1. BiTe [R-3m, No. 166]: PBE+D3(BJ) density 8.727 g/cm³, mean distance to the nearest neighbour 3.203 Å, lattice constant a 4.805 Å, lattice constant c 9.609 Å, shortest distance from Bi to another atom 3.203 Å; vs expt.: BiTe (tsumoite, P-3m1): density 8.16 g/cm³ (natural mineral, directly measured)
2. MoPtNi [Imm2, No. 44]: DFT-PBEsol longest distance from Pt to its first shell of neighbours 2.696 Å